Simulation summary

3C-CSi, carbon-site vacancy, 3C polytype, charge +1, spin 1/2, about Cs symmetry, nucleus: C with 4 Si at 1.86 to 1.90 Å, 3.57 Å from the atom with the most spin, mean of 4 alike; r²SCAN on HSE06 geometries (remark: in a test radical the isotropic part was over 25% off the all-electron value); ¹³C Fermi contact term a 18.8 MHz; ¹³C anisotropic hyperfine parameter b (A∥ = a + 2b) 2.94 MHz